Compound & Space group & Theory & Result \\
\hline
Ga2In2Sn & C2/m & r2SCAN meta-GGA & absorptive part of the interband relative permittivity at 3 eV 10; absorptive part of the interband relative permittivity at 5 eV 2.2 \\
La3Ni2Si3 & Cmcm & r2SCAN meta-GGA & absorptive part of the interband relative permittivity at 3 eV 13; absorptive part of the interband relative permittivity at 5 eV 9.1 \\
LaMgSi3 & Cmcm & r2SCAN meta-GGA & absorptive part of the interband relative permittivity at 3 eV 16; absorptive part of the interband relative permittivity at 5 eV 8.5 \\
Cr3Mn2V3 & Pmmm & r2SCAN meta-GGA & absorptive part of the interband relative permittivity at 0.5 eV 37; absorptive part of the interband relative permittivity at 0.75 eV 33; absorptive part of the interband relative permittivity at 1 eV 26; absorptive part of the interband relative permittivity at 1.25 eV 23; absorptive part of the interband relative permittivity at 1.5 eV 22; absorptive part of the interband relative permittivity at 2 eV 22 \\
CuLa2 & Cmcm & r2SCAN meta-GGA & absorptive part of the interband relative permittivity at 0.5 eV 84; absorptive part of the interband relative permittivity at 0.75 eV 55; absorptive part of the interband relative permittivity at 1 eV 42; absorptive part of the interband relative permittivity at 1.25 eV 34; absorptive part of the interband relative permittivity at 1.5 eV 29; absorptive part of the interband relative permittivity at 2 eV 19 \\
InS8Sn3Tl3 & R-3m & r2SCAN+rVV10 & absorptive part of the interband relative permittivity at 3 eV 6.0; absorptive part of the interband relative permittivity at 5 eV 12 \\
Al4Zn & I4/m & r2SCAN meta-GGA & absorptive part of the interband relative permittivity at 3 eV 7.9; absorptive part of the interband relative permittivity at 5 eV 1.4 \\
AgMg6Rh5 & Cmmm & r2SCAN meta-GGA & absorptive part of the interband relative permittivity at 3 eV 8.5; absorptive part of the interband relative permittivity at 5 eV 5.2 \\
BiGe2Rh5Y2 & P4/mbm & r2SCAN meta-GGA & absorptive part of the interband relative permittivity at 0.5 eV 55; absorptive part of the interband relative permittivity at 0.75 eV 36; absorptive part of the interband relative permittivity at 1 eV 27; absorptive part of the interband relative permittivity at 1.25 eV 21; absorptive part of the interband relative permittivity at 1.5 eV 19; absorptive part of the interband relative permittivity at 2 eV 15 \\
Ga2RhSr & R-3m & r2SCAN meta-GGA & absorptive part of the interband relative permittivity at 0.5 eV 20; absorptive part of the interband relative permittivity at 0.75 eV 36; absorptive part of the interband relative permittivity at 1 eV 39; absorptive part of the interband relative permittivity at 1.25 eV 17; absorptive part of the interband relative permittivity at 1.5 eV 9.8; absorptive part of the interband relative permittivity at 2 eV 7.7 \\
AlPt5Zn4 & P4/mmm & r2SCAN meta-GGA & absorptive part of the interband relative permittivity at 3 eV 11; absorptive part of the interband relative permittivity at 5 eV 6.6 \\
Mn5ScTa4 & P4/mmm & r2SCAN meta-GGA & absorptive part of the interband relative permittivity at 3 eV 22; absorptive part of the interband relative permittivity at 5 eV 14 \\